First-principles data

According to transition-state theory on r2SCAN+rVV10, the reaction MoCl5 → MoCl4* + Cl* at a full inhibitor layer of 1-hexyne (bound by BuCCH → C6H9* + ½ H2; 5.4 per nm²), less one molecule per cell, on clean (110) facet of W (supercell area 1.48 nm², p_gas = 10 Pa) (remark: not checked against measurements; an unconfirmed saddle; other bonds change too; the inhibitors move aside, over an unknown barrier; the top may be a constrained point on the way into the layer; with estimated vibrations) has a log10(k_−1/s⁻¹) for the reverse step at 400 °C of 11.2.

At the transition-state theory on optB88-vdW//r2SCAN+rVV10 level, the reaction MoO2Cl2 → MoO2Cl* + Cl* at a full inhibitor layer of pyridine (bound by pyridine → C5H4N* + ½ H2; 4.5 per nm²), less one molecule per cell, on clean TiN(100) (supercell area 1.78 nm², p_gas = 10 Pa) (remark: not checked against measurements; from a constrained structure, not a true saddle; with estimated vibrations) shows a log10(k_−1/s⁻¹) for the reverse step at 400 °C of 10.0.